Compound	Case	Functional	Remark	Result
SiHI2/Si-terminated NiSi2(111) with an Ni precoverage of 15.6 nm⁻²	1.15 nm² cell	rev-vdW-DF2	-	closest I(ads)–Ni(surf) contact 2.56 Å; closest Si(ads)–Ni(surf) contact 2.32 Å; closest H(ads)–Ni(surf) contact 1.65 Å; d_max(I-Si) within the adsorbate 2.67 Å; intramolecular Si–H bond length of the adsorbed species 1.64 Å
SiH2I2 adsorbed on Ni-terminated δ-Ni2Si(100) (axes b < a < c) precovered with 22.9 Ni per nm²	1.05 nm² cell	rev-vdW-DF2	it may split as it lands	closest I(ads)–Ni(surf) contact 2.58 Å; intramolecular I–Si bond length of the adsorbed species 2.54 Å; d_max(Si-H) within the adsorbate 1.50 Å